DFT results

At the PBEsol+D3(BJ) level, Hg₂TeSe (#115) shows an energy of mixing from HgTe and HgSe in the F-43m structure of 10.18 meV/atom.
According to HSE06, Hg₄Te₃Se (#215) has an energy of mixing from HgTe and HgSe in the F-43m structure of 9.112 meV/atom.